First-principles data

Calculations on GaIn2Sc2N5 in C2/m, no. 12 with GGA-PBEsol yield a calculated band gap of 1.44 eV.